Simulation summary

monoclinic SiBrCl<sub>2</sub> (C2/m, No. 12)
functional: AMSET without the carriers' screening of phonons (r²SCAN's bands fitted to HSE06's, with spin-orbit coupling)
mobility of electrons at 600 K by AMSET: 1 cm²/(V s)
peak power factor with electrons at 600 K by AMSET: 0.7 μW/(cm K²)
Seebeck coefficient with 10¹⁹ electrons per cm³ at 600 K by AMSET: -452 μV/K
peak figure of merit with electrons at 600 K for an assumed lattice: 0.04
mobility of electrons at 600 K by AMSET along the second-best axis: 1 cm²/(V s)
rate at which polar phonons scatter electrons in the pure crystal at 600 K: 350.8 per ps

tetragonal Ge<sub>3</sub>P<sub>4</sub> (I-42m, No. 121), temperature: 600, bands: hse06, carriers: electrons, doping: 19
functional: AMSET without the carriers' screening of phonons (r²SCAN's bands fitted to HSE06's, with spin-orbit coupling)
mobility of electrons at 600 K by AMSET: 291 cm²/(V s)
mobility of electrons at 600 K by AMSET along the second-best axis: 217 cm²/(V s)
share of polar phonons in the pure crystal's scattering of electrons at 600 K: 90 %
rate at which polar phonons scatter electrons in the pure crystal at 600 K: 14.9 per ps
mobility with 10¹⁹ electrons per cm³ at 600 K by AMSET: 170 cm²/(V s)
conductivity with 10¹⁹ electrons per cm³ at 600 K by AMSET: 272 S/cm

CsLiZnS2 (I-4m2)
functional: AMSET without the carriers' screening of phonons (r²SCAN's bands fitted to HSE06's, with spin-orbit coupling)
mobility of electrons at 600 K by AMSET: 20 cm²/(V s)
peak power factor with electrons at 600 K by AMSET: 1.9 μW/(cm K²)
Seebeck coefficient with 10¹⁹ electrons per cm³ at 600 K by AMSET: -229 μV/K
peak figure of merit with electrons at 600 K for an assumed lattice: 0.10
mobility of electrons at 600 K by AMSET along the second-best axis: 23 cm²/(V s)
rate at which polar phonons scatter electrons in the pure crystal at 600 K: 286.7 per ps

tetragonal BeAs<sub>2</sub> (I4<sub>1</sub>22, No. 98)
functional: AMSET without the carriers' screening of phonons (r²SCAN's bands fitted to HSE06's, with spin-orbit coupling)
mobility of electrons at 600 K by AMSET: 141 cm²/(V s)
peak power factor with electrons at 600 K by AMSET: 159.0 μW/(cm K²)
Seebeck coefficient with 10¹⁹ electrons per cm³ at 600 K by AMSET: -486 μV/K
peak figure of merit with electrons at 600 K for an assumed lattice: 3.08
mobility of electrons at 600 K by AMSET along the second-best axis: 163 cm²/(V s)
rate at which polar phonons scatter electrons in the pure crystal at 600 K: 26.8 per ps

orthorhombic Sr<sub>2</sub>La<sub>2</sub>O<sub>5</sub> (Cmce, No. 64)
functional: AMSET without the carriers' screening of phonons (r²SCAN's bands fitted to HSE06's, with spin-orbit coupling)
mobility of electrons at 600 K by AMSET: 3 cm²/(V s)
peak power factor with electrons at 600 K by AMSET: 1.8 μW/(cm K²)
Seebeck coefficient with 10¹⁹ electrons per cm³ at 600 K by AMSET: -387 μV/K
peak figure of merit with electrons at 600 K for an assumed lattice: 0.10
mobility of electrons at 600 K by AMSET along the second-best axis: 3 cm²/(V s)
rate at which polar phonons scatter electrons in the pure crystal at 600 K: 547.8 per ps

Cd3SeS2 (Cmc21), temperature: 600, bands: hse06, carriers: electrons, doping: 19
functional: AMSET without the carriers' screening of phonons (r²SCAN's bands fitted to HSE06's, with spin-orbit coupling)
mobility of electrons at 600 K by AMSET: 98 cm²/(V s)
mobility of electrons at 600 K by AMSET along the second-best axis: 95 cm²/(V s)
share of polar phonons in the pure crystal's scattering of electrons at 600 K: 95 %
rate at which polar phonons scatter electrons in the pure crystal at 600 K: 101.1 per ps
mobility with 10¹⁹ electrons per cm³ at 600 K by AMSET: 77 cm²/(V s)
conductivity with 10¹⁹ electrons per cm³ at 600 K by AMSET: 123 S/cm

monoclinic Hg<sub>2</sub>CdS<sub>3</sub> (Cc, No. 9)
functional: AMSET without the carriers' screening of phonons (r²SCAN's bands fitted to HSE06's, with spin-orbit coupling)
mobility of electrons at 600 K by AMSET: 161 cm²/(V s)
peak power factor with electrons at 600 K by AMSET: 3.2 μW/(cm K²)
Seebeck coefficient with 10¹⁹ electrons per cm³ at 600 K by AMSET: -127 μV/K
peak figure of merit with electrons at 600 K for an assumed lattice: 0.17
mobility of electrons at 600 K by AMSET along the second-best axis: 159 cm²/(V s)
rate at which polar phonons scatter electrons in the pure crystal at 600 K: 88.3 per ps

Cu2CdSiSeS3 (Pmn21), temperature: 600, bands: hse06, carriers: electrons, doping: 19
functional: AMSET without the carriers' screening of phonons (r²SCAN's bands fitted to HSE06's, with spin-orbit coupling)
mobility of electrons at 600 K by AMSET: 92 cm²/(V s)
mobility of electrons at 600 K by AMSET along the second-best axis: 94 cm²/(V s)
share of polar phonons in the pure crystal's scattering of electrons at 600 K: 93 %
rate at which polar phonons scatter electrons in the pure crystal at 600 K: 73.5 per ps
mobility with 10¹⁹ electrons per cm³ at 600 K by AMSET: 70 cm²/(V s)
conductivity with 10¹⁹ electrons per cm³ at 600 K by AMSET: 112 S/cm

MgBeSn2P4 (I-4)
functional: AMSET without the carriers' screening of phonons (r²SCAN's bands fitted to HSE06's, with spin-orbit coupling)
mobility of electrons at 600 K by AMSET: 85 cm²/(V s)
Seebeck coefficient with 10¹⁹ electrons per cm³ at 600 K by AMSET: -394 μV/K
mobility of electrons at 600 K by AMSET along the second-best axis: 106 cm²/(V s)
rate at which polar phonons scatter electrons in the pure crystal at 600 K: 44.6 per ps
share of polar phonons in the pure crystal's scattering of electrons at 600 K: 91 %
ratio of the best axis's peak power factor with electrons at 600 K by AMSET to the worst axis's at that doping: 3.7

orthorhombic Sc<sub>2</sub>SeS<sub>2</sub> (Fddd, No. 70), temperature: 600, bands: hse06, carriers: electrons, doping: 19
functional: AMSET without the carriers' screening of phonons (r²SCAN's bands fitted to HSE06's, with spin-orbit coupling)
mobility of electrons at 600 K by AMSET: 20 cm²/(V s)
mobility of electrons at 600 K by AMSET along the second-best axis: 21 cm²/(V s)
share of polar phonons in the pure crystal's scattering of electrons at 600 K: 98 %
rate at which polar phonons scatter electrons in the pure crystal at 600 K: 177.1 per ps
mobility with 10¹⁹ electrons per cm³ at 600 K by AMSET: 18 cm²/(V s)
conductivity with 10¹⁹ electrons per cm³ at 600 K by AMSET: 29 S/cm

tetragonal ordered Mg<sub>0.5</sub>Cd<sub>0.5</sub>SnP<sub>2</sub> (I-4, No. 82)
functional: AMSET without the carriers' screening of phonons (r²SCAN's bands fitted to HSE06's, with spin-orbit coupling)
mobility of electrons at 600 K by AMSET: 406 cm²/(V s)
peak power factor with electrons at 600 K by AMSET: 8.1 μW/(cm K²)
Seebeck coefficient with 10¹⁹ electrons per cm³ at 600 K by AMSET: -151 μV/K
peak figure of merit with electrons at 600 K for an assumed lattice: 0.38
mobility of electrons at 600 K by AMSET along the second-best axis: 408 cm²/(V s)
rate at which polar phonons scatter electrons in the pure crystal at 600 K: 26.2 per ps

zinc-blende GaP (F-43m)
functional: AMSET without the carriers' screening of phonons (r²SCAN's bands fitted to HSE06's, with spin-orbit coupling)
mobility of electrons at 600 K by AMSET: 112 cm²/(V s)
peak power factor with electrons at 600 K by AMSET: 49.6 μW/(cm K²)
Seebeck coefficient with 10¹⁹ electrons per cm³ at 600 K by AMSET: -410 μV/K
peak figure of merit with electrons at 600 K for an assumed lattice: 1.45
mobility of electrons at 600 K by AMSET along the second-best axis: 112 cm²/(V s)
rate at which polar phonons scatter electrons in the pure crystal at 600 K: 31.4 per ps

cubic Ca<sub>6</sub>Sn<sub>2</sub>NF (Fm-3m, No. 225)
functional: AMSET without the carriers' screening of phonons (r²SCAN's bands fitted to HSE06's, with spin-orbit coupling)
mobility of electrons at 600 K by AMSET: 124 cm²/(V s)
peak power factor with electrons at 600 K by AMSET: 14.5 μW/(cm K²)
Seebeck coefficient with 10¹⁹ electrons per cm³ at 600 K by AMSET: -255 μV/K
peak figure of merit with electrons at 600 K for an assumed lattice: 0.58
mobility of electrons at 600 K by AMSET along the second-best axis: 124 cm²/(V s)
rate at which polar phonons scatter electrons in the pure crystal at 600 K: 73.5 per ps

rhombohedral LiGe<sub>3</sub>SbTe<sub>5</sub> (R3m, No. 160)
functional: AMSET without the carriers' screening of phonons (r²SCAN's bands fitted to HSE06's, with spin-orbit coupling)
mobility of electrons at 600 K by AMSET: 59 cm²/(V s)
peak power factor with electrons at 600 K by AMSET: 7.2 μW/(cm K²)
Seebeck coefficient with 10¹⁹ electrons per cm³ at 600 K by AMSET: -231 μV/K
peak figure of merit with electrons at 600 K for an assumed lattice: 0.26
mobility of electrons at 600 K by AMSET along the second-best axis: 86 cm²/(V s)
rate at which polar phonons scatter electrons in the pure crystal at 600 K: 54.7 per ps

orthorhombic K<sub>2</sub>AgSb (Cmcm, No. 63)
functional: AMSET without the carriers' screening of phonons (r²SCAN's bands fitted to HSE06's, with spin-orbit coupling)
mobility of electrons at 600 K by AMSET: 19 cm²/(V s)
peak power factor with electrons at 600 K by AMSET: 4.7 μW/(cm K²)
Seebeck coefficient with 10¹⁹ electrons per cm³ at 600 K by AMSET: -307 μV/K
peak figure of merit with electrons at 600 K for an assumed lattice: 0.22
mobility of electrons at 600 K by AMSET along the second-best axis: 9 cm²/(V s)
rate at which polar phonons scatter electrons in the pure crystal at 600 K: 212.5 per ps

CuIn3P2S2 (Fmm2), temperature: 600, bands: hse06, carriers: electrons, doping: 19
functional: AMSET without the carriers' screening of phonons (r²SCAN's bands fitted to HSE06's, with spin-orbit coupling)
mobility of electrons at 600 K by AMSET: 310 cm²/(V s)
mobility of electrons at 600 K by AMSET along the second-best axis: 322 cm²/(V s)
share of polar phonons in the pure crystal's scattering of electrons at 600 K: 97 %
rate at which polar phonons scatter electrons in the pure crystal at 600 K: 38.6 per ps
mobility with 10¹⁹ electrons per cm³ at 600 K by AMSET: 203 cm²/(V s)
conductivity with 10¹⁹ electrons per cm³ at 600 K by AMSET: 324 S/cm